First-principles data

1. orthorhombic perovskite thallium calcium chloride (space group Pnma, no. 62): r2SCAN+rVV10 density 4.27 g/cm³, energy above competing phases 8 meV/atom, cohesive energy 3.88 eV/atom [measured: TlCaCl3 (phase not stated): density = 3.77 g/cm³]
2. Cu2SiTe3 (space group Cc, no. 9): hybrid DFT (HSE06) calculated least direct gap 1.00 eV